- InGaZnO4 (amorphous, bare surface), N atom (bonded to 2 C and Si, and to In of the surface) of intact adsorbed SiH3(NiPr2), coverage = 0.86/nm2: r²SCAN on r²SCAN+rVV10 geometries (remark: one small patch, and a learned potential made the glass; partly dissociated, with a bond stretched by over 18%; at best metastable, as a reacted form is lower; a bond of the surface opens) Bader charge of N (ground state) -1.34 e, Bader charge of N (with the core hole, counting its charge) -1.26 e, adsorbate's gain of Bader electrons with the core hole (which overstates the charge transfer) 0.29
- alpha-quartz SiO2 (space group P3221), C on Si's site next to a vacancy of O, charge +1, spin 1/2, about C1 symmetry: r²SCAN on HSE06 geometries (remark: this charge is never the stable one) net spin on all the C atoms 0.02 electrons, net spin on all the O atoms 0.27 electrons, net spin on all the Si atoms 0.71 electrons